Calculated properties

At the HSE06 on r2SCAN geometries level, an O atom (neighbours Ga at 1.84 Å (which has 3 O), Zn at 2.07 Å (4 O), Zn at 2.12 Å (4 O), In at 2.18 Å (6 O); 2.47 Å from the defect) at an O vacancy (charge +1; the missing O was bonded to 2 In, 1 Ga and 1 Zn; nearest metals Ga at 1.7 Å, Zn at 2.0 Å, In at 2.5 Å, In at 2.9 Å and Ga at 3.2 Å) in InGaZnO<sub>4</sub> in a low-density amorphous state at 5.53 g/cm³ (remark: not checked against measurements; a learned potential made the glass; this form is never the stable one in HSE06) shows an A<sub>iso</sub>(¹⁷O) of -41.4 MHz, a smallest-magnitude principal value of the ¹⁷O hyperfine tensor of -30.4 MHz, a ¹⁷O HFC tensor principal value of intermediate magnitude of -30.9 MHz and a ¹⁷O hyperfine tensor eigenvalue of greatest magnitude of -62.9 MHz.